Calculated properties

## Si(OEt)4 adsorbed on bare α-Al2O3(0001), adsorbed without dissociation, 0.73/nm²
r2SCAN+rVV10 results
surface deformation energy: 0.48 eV
adsorbate deformation energy: 0.30 eV
interaction energy between the deformed adsorbate and the deformed surface: -3.27 eV
change in nonlocal dispersion energy on adsorption: -0.73 eV

## CoH(tmeda)Cl adsorbed on Co(0001), tmeda: tetramethylethylenediamine
optB88-vdW//rev-vdW-DF2 results
remark: the same calculation in rev-vdW-DF2 missed its lab check; some starts fell apart, so it may be short-lived
E_f [Co(s)/CH4(g)/NH3(g)/HCl(g)/H2(g) references]: 2.62 eV

## amorphous SiO2 surface with an OH density of 4.1 nm⁻², bis(cyclopentadienyl)ruthenium adsorbed on a full inhibitor layer of bis(dimethylamino)dimethylsilane (bound by SiMe2(NMe2)2 + H* → SiC4H12N* + C2H7N; 2.1 per nm²), less one molecule per cell,, 1.45 nm² periodic slab, gas held at 10 Pa
transition-state theory on ωB97M-V//r2SCAN+rVV10 results
remark: not checked against measurements; one patch of a glass that a learned potential made; the reference layer relaxed to a lower form; the slab has a lower form; with estimated vibrations
log10 θ_eq of the intact molecule at 250 °C, neglecting reactions: -5.4

## W(CH3)2* + H* -> W(CH3)* + CH4* on W (110)
harmonic transition-state theory on optB88-vdW//rev-vdW-DF2 results
remark: the same calculation in rev-vdW-DF2 missed its lab check on barriers
log10 of the forward rate constant in s⁻¹ at 200 °C, per site at unit coverages: -5.2
log10 of the forward rate constant in s⁻¹ at 300 °C, per site at unit coverages: -1.5
log10 of the forward rate constant in s⁻¹ at 400 °C, per site at unit coverages: 1.0
log10 of the reverse rate constant in s⁻¹ at 300 °C, per site at unit coverages: 3.0

## TS for inward diffusion of B at Al-terminated Al3Ta(110), B coverage 1.4 atoms/nm², between the most stable subsurface sites at depths of up to 2.15 Å and 2.15–5 Å
rev-vdW-DF2 results
vibrational wavenumber of B in the frozen host (lower of two modes normal to the path): 496 cm⁻¹
higher frequency of the two B modes orthogonal to the reaction coordinate in a rigid host: 804 cm⁻¹

## a-InGaZnO (In:Ga:Zn = 4:2:3), O atom (bonded to 1 In, 1 Ga and 1 Zn; 3.76 Å from the defect) at an O vacancy holding two H (charge +2; as one H on metal and a hydroxyl; the missing O was bonded to 4 In; nearest metals In at 2.1 Å, In at 2.3 Å, In at 2.6 Å, In at 2.6 Å and In at 3.3 Å)
r²SCAN results
remark: not checked against measurements; a learned potential made the glass; without the cell's charged background, about 0.2 eV higher per unit of positive charge; with the core hole its sign may differ
initial-state O 1s core-level shift (CLS) from the mean O binding energy in the defect-free film: -0.21 eV
initial-state oxygen 1s core-electron binding energy minus that of the same atom without the defect: -0.22 eV

## polar orthorhombic (Pca21) Hf0.5Zr0.5O2 with Sc on 6.25% of the cation sites and compensating vacancies on 1.56% of the O sites, (111) film at +1% biaxial strain, one quasi-random Hf15Zr15Sc2O63 cell, single domain, axis 1 the long one and 3 along the polarization as counted from fluorite
LDA results
remark: not checked against measurements
e33: -1.22 C/m²
e31: -1.15 C/m²
e32: -1.40 C/m²
e15: -0.15 C/m²
e24: 0.77 C/m²

## fluorine substituting for oxygen in amorphous indium gallium zinc oxide (In:Ga:Zn = 5:1:6), mean over sites, E_F = E_CBM, vs. ½F2 and ½O2
HISS results
remark: a learned potential made the glass; not checked against measurements; some sites trap no further electrons; some of its traps are shallow in r2SCAN, and may ionise in a larger cell
defect formation energy, q = -1: 0.43 eV

## the gas-phase ion-pair formation e⁻ + GeCl(NMe2) → Ge(NMe2)⁺ + Cl⁻ + e⁻
CCSD(T)//ωB97X-D3(BJ) results
remark: not checked against measurements
0 K thermochemical limit for the reaction: 7.08 eV

## cyclo[CH2CH2CH2CH2CH2CH2](ads) on Ir(111)
detailed balance with unit sticking on r2SCAN+rVV10//rev-vdW-DF2 results
remark: the same calculation in rev-vdW-DF2 missed its lab check on binding energies
base-10 logarithm of the desorption rate constant in s⁻¹ at 200 °C: 5.7
base-10 logarithm of the desorption rate constant in s⁻¹ at 300 °C: 7.4
base-10 logarithm of the desorption rate constant in s⁻¹ at 400 °C: 8.6

## the Σ21 (4-21)[11-2] symmetric tilt grain boundary in diamond-cubic Ge
HSE06 results
remark: from thin grains and few k-points, so it can be tenths of an eV off
calculated Eg: 0.64 eV
position of the highest occupied level relative to the bulk valence band edge: -0.14 eV
lowest unoccupied level relative to the bulk conduction band minimum: -0.21 eV

## substitutional I atom in the top layer of Pd(111), I moves off-site on relaxation
BEEF-vdW on rescaled rev-vdW-DF2 geometries results
remark: the same calculation in rev-vdW-DF2 missed its lab check on pure metals
formation energy of substitutional I on the Pd site relative to HI(g) − 1/2 H2(g) and Pd(s): -1.24 eV
energy of segregation from the corresponding site 4.5 Å deep to this site (negative if favorable): -1.53 eV

## cubic-derived (Fm-3m) HfO2 (111) film with 5 layers of metal ions and vacuum on both sides, at +3% biaxial strain, bare, held to its symmetry
r2SCAN+rVV10 results
remark: not checked against measurements
energy of the corresponding bulk at the same strain with respect to unstrained monoclinic (P21/c) bulk: 260.6 meV per cation

## a-InGaZnO (In:Ga:Zn = 5:1:3), In atom (bonded to 4 O and 1 H; to 6 O without the defect; 1.84 Å from the defect) at interstitial H (charge -1; as H on metal; nearest metals Zn at 1.7 Å, In at 1.8 Å, Zn at 2.6 Å, Zn at 3.1 Å and Ga at 3.2 Å)
r²SCAN results
remark: such values missed their lab check, which had only other elements; a learned potential made the glass; usually not the lowest form at this charge
¹¹⁵In quadrupole coupling C_Q (eQV_zz/h): 108 MHz
asymmetry parameter of the nuclear quadrupole interaction: 0.32

## hexagonal tungsten carbide (WC) (P-6m2), Ru solute, Δμ_i ≤ 0 and vacancy E_f ≥ 0 as the only bounds on the rich limits, no limits from other compounds
RPBE on r2SCAN geometries results
remark: not checked against measurements
equilibrium E_a for interstitial diffusion from the ground-state site, W-rich: 10.20 eV
equilibrium E_a for interstitial diffusion from the ground-state site, C-rich: 10.60 eV

## an O vacancy near the interface of amorphous SiO2 on amorphous InGaZnO4 (model 2), 2.1 Å into the amorphous InGaZnO4 from interface 2, at a site bonded to 1 Ga + 2 In + 1 Zn
HSE06 results
remark: one site in one model; one charge is only metastable; not converged with the cell's size; a charge may be bound only by the small cell; a lower structure may be missing; this method missed its lab check; includes rebonding
vertical transition level relative to the a-InGaZnO4 valence band maximum, q = +1 → +2: 2.06 eV
relaxation energy after the vertical transition from charge +1 to +2: 2.16 eV
offset ΔQ of the potential energy minima in the configuration coordinate diagram, +2/+1: 18.7 amu^½ Å

## amorphous In2O3 (a-In2O3), O atom (neighbours In at 2.11 Å (which has 5 O), In at 2.26 Å (5 O), In at 2.26 Å (5 O), In at 2.62 Å (6 O); 2.75 Å from the defect) at an O vacancy (charge 0; the missing O was bonded to 3 In; nearest metals In at 1.5 Å, In at 2.0 Å, In at 2.3 Å, In at 3.4 Å and In at 3.6 Å), broadened by 1 eV, energy scale aligned to the experimental peak of ZnO
r2SCAN with half a core hole results
remark: not checked against measurements; a learned potential made the glass; it may ionize in a larger cell
O K-edge absorption intensity at the top of peak 1 of 4 (as a cross section): 1.01 Mb
O K-edge XAS peak cross-section (peak 2 of 4): 1.07 Mb
oxygen K-edge X-ray absorption cross section at peak 3 of 4: 0.97 Mb
O K-edge absorption cross section at the 4th of 4 peaks: 0.37 Mb

## first intermediate in the aqueous cleavage of the Si-O bond of Si(OH)3-OZr(OH)3 (a cluster model of a silicate of Zr) by water (helped by H3PO4), 3 further explicit waters, etchant at 1 mol/L, associative path; at this point: adduct
ωB97M-V/SMD//B3LYP-D4 results
Wiberg index of the scissile Si–O bond to the leaving group: 0.64
intrinsic atomic orbital (IAO) charge on the Si center: 1.89 e
charge of the departing O atom in the intrinsic atomic orbital basis: -0.85 e

## β-ZrF4(100) bearing one additional ZrF4 unit, reaction Zr* + F* + CH3OH(g) → Zr(OCH3)* + HF(g) at the added Zr atom (originally bonded to 6 F), in-plane supercell area: 1.54 nm2
RPBE//r2SCAN+rVV10 results
remark: not checked against measurements; a state may be metastable
ligand uptake energy (negative = exothermic): 0.48 eV

## β-Si3N4(0001) with 6.0 NH2 and 6.0 NH per nm², band of the rock of NH2 bonded to Hf and Si (mixed with the twist of NH2 bonded to Hf and Si; one mode per cell) at the reacting site after the step N-H* + Hf(OMe)4 → N-Hf(OMe)3* + MeOH, 1.5 nm² cell
PBEsol results
remark: such values missed their lab check in r2SCAN+rVV10; the product may have lower forms; less sure, as it couples to atoms that were held
harmonic normal-mode frequency: 832 cm⁻¹

## reaction [Hf(OH)4(H2O)2] + C6H6O2 ⇌ [Hf(C6H4O2)(OH)2(H2O)2] + 2 H2O in aqueous solution, ligand, in any protonation state: catecholate
ωB97M-V/SMD//B3LYP-D4 with 12 explicit outer waters results
remark: not checked against measurements, and ωB97M-V/SMD's mean absolute error on binding constants is 1.8 log units
log K at 25 °C: 6.0
Δ_rG° at 25 °C: -34.0 kJ mol⁻¹

## reaction AlCpCl2* → AlCl2* + (Cp)* on Al/Ir-terminated IrAl(110)
rev-vdW-DF2 results
remark: this method puts whole depositions too far uphill
ΔE of reaction with adsorbates at infinite separation: 0.13 eV

## unsupported 8-cation-layer (101) slab cleaved from ferroelectric o-Hf0.5Zr0.5O2 (Pca21), polarization along the c axis, alternating Hf/Zr layers, coverage of 2 H2O per 37 Å² on each surface
LDA on r2SCAN+rVV10 geometries results
remark: the same calculation in r2SCAN+rVV10 missed its lab check; includes the effect of the field from its faces' net charge; it may have no barrier to the lower form; only metastable
adsorption energy per H2O relative to the bare film (negative if favorable): -1.957 eV

## reaction BH2(NH2)(g) + e⁻ → BH2(g) + NH2⁺(g) + 2e⁻
CCSD(T)//ωB97X-D3(BJ) results
remark: not checked against measurements
0 K thermochemical limit for the reaction: 17.13 eV